Computed values

1. InGaTe (space group P3m1), (11-20) slab, d_slab = 4.2 Å: DFT (r2SCAN) ionisation energy 4.41 eV
2. TiVO4 (space group P21/m), (010) slab, d_slab = 3.7 Å: DFT (r2SCAN) ionisation energy 5.18 eV
3. CaAg2S2 (space group P-3m1), (11-20) surface, 10.3 Å film: r2SCAN+SOC ionisation energy 4.91 eV
4. Sr2CuCrO3S (space group P4/nmm), (100) slab, d_slab = 7.7 Å: DFT (r2SCAN) ionisation energy 3.40 eV